Calculated properties

| crystal | space group | system | theory | remark | result |
|---|---|---|---|---|---|
| Ru interstitial in a-TeO₂ | - | Fermi level at the middle of the band gap | r²SCAN+rVV10 on r²SCAN geometries | not checked against measurements; a learned potential made the glass | q of the most stable charge state 1 e |
| an extra Rh atom in amorphous SiO2 of ordinary density, built by bond switching | - | Fermi level at mid-gap | r2SCAN | not checked against measurements; the glass is a bond-switching model | q of the most stable charge state 1 e |
| GaSb | F4̄3m | Te_Sb substitutional defect at a 30° Shockley partial with Sb core, Burgers vector 1/6⟨112⟩, line along ⟨110⟩, glide plane (111), core structure: glide set, with its core atoms paired along the line, one defect per 17.3 Å of line | HSE06 on r²SCAN geometries | not checked against measurements; an electronic state is unsure | ground-state charge of the core-segregated defect with E_F at the middle of the band gap -1 e; equilibrium charge state q in the bulk for E_F = E_VBM + E_g/2 1 e |
| one extra Sn atom in organosilicate glass (SiCOH) with a 1:1 methyl:Si ratio | - | Fermi level at the middle of the band gap | DD-PBE0 on r²SCAN geometries | not checked against measurements; the glass is a bond-switching model; a higher charge may be more stable; no lower charge was tried | q of the most stable charge state 0.00 e |
| an extra La atom in amorphous SrTiO3 | - | Fermi level at mid-gap | PBEsol on r²SCAN geometries | not checked against measurements; a learned potential made the glass | q of the most stable charge state 3 e |
| Ge interstitial in a-In₂O₃ | - | Fermi level at the middle of the band gap | HSE06 on r²SCAN geometries | not checked against measurements; a learned potential made the glass; the cell was lower at charge +3, which isn't counted | q of the most stable charge state 4 e |
| Si | Fd3̄m | N_Si at a 60-degree perfect dislocation, Burgers vector 1/2⟨110⟩, line along ⟨110⟩, glide plane (111), core structure: glide set, with a 5/7 ring and its core atoms paired along the line, one defect per 15.4 Å of line | HSE06 on r²SCAN geometries | not checked against measurements | ground-state charge of the core-segregated defect with E_F at the middle of the band gap 0.00 e; equilibrium charge state q in the bulk for E_F = E_VBM + E_g/2 0.00 e; charge transition level ε(+1/0) at the dislocation core, relative to the bulk VBM 0.29 eV; +1/0 charge-state transition energy in the bulk crystal, away from the dislocation, referenced to the bulk valence band edge 0.45 eV; 0/-1 charge-state transition energy in the bulk crystal, away from the dislocation, referenced to the bulk valence band edge 0.94 eV |
| Ni interstitial in a-Si₂N₂O | - | Fermi level at the middle of the band gap | r2SCAN | not checked against measurements; a learned potential made the glass | q of the most stable charge state 0.00 e |
| AlAs | F4̄3m | indium on the aluminum sublattice at the As-core 30° Shockley partial dislocation, Burgers vector 1/6⟨112⟩, line along ⟨110⟩, glide plane (111), core structure: glide set, with its core atoms paired along the line, one defect per 16.1 Å of line | HSE06 on r²SCAN geometries | not checked against measurements | ground-state charge of the core-segregated defect with E_F at the middle of the band gap 0.00 e; equilibrium charge state q in the bulk for E_F = E_VBM + E_g/2 0.00 e |
| extra La atom in low-density amorphous SiO₂ | - | Fermi level at the middle of the band gap | HSE06 on r²SCAN geometries | not checked against measurements; the glass is a bond-switching model; a higher charge may be more stable | q of the most stable charge state 1 e |
| Ni interstitial in a-Zr₂Al₂O₇ | - | Fermi level at the middle of the band gap | PBEsol on r²SCAN geometries | not checked against measurements; a learned potential made the glass | q of the most stable charge state 1 e |
| extra Ag atom in H-free amorphous silicon oxycarbide with 9% C | - | Fermi level at the middle of the band gap | HSE06 on r²SCAN geometries | not checked against measurements; the glass is a bond-switching model | q of the most stable charge state 1 e |
| a-SiO₂ with one OH per six Si and one extra Rh atom | - | Fermi level at the middle of the band gap | DD-PBE0 on r²SCAN geometries | not checked against measurements; the glass is a bond-switching model | q of the most stable charge state 1 e |
| AlSb | F4̄3m | Zn interstitial at the Al-core 30° Shockley partial dislocation, Burgers vector 1/6⟨112⟩, line along ⟨110⟩, glide plane (111), core structure: glide set, with its core atoms paired along the line, one defect per 17.5 Å of line | HSE06 on r²SCAN geometries | not checked against measurements | ground-state charge of the core-segregated defect with E_F at the middle of the band gap 0.00 e; equilibrium charge state q in the bulk for E_F = E_VBM + E_g/2 0.00 e; charge transition level ε(+2/0) at the dislocation core, relative to the bulk VBM 0.81 eV; +2/+1 charge-state transition energy in the bulk crystal, away from the dislocation, referenced to the bulk valence band edge 0.38 eV; +1/0 charge-state transition energy in the bulk crystal, away from the dislocation, referenced to the bulk valence band edge 0.61 eV |
| an extra Rh atom in amorphous TeO2 | - | Fermi level at mid-gap | HSE06 on r²SCAN geometries | not checked against measurements; a learned potential made the glass; no lower charge was tried | q of the most stable charge state 1 e |
| Co interstitial in a-TiSi₂O₆ | - | Fermi level at the middle of the band gap | HSE06 on r²SCAN geometries | not checked against measurements; a learned potential made the glass | q of the most stable charge state 2 e |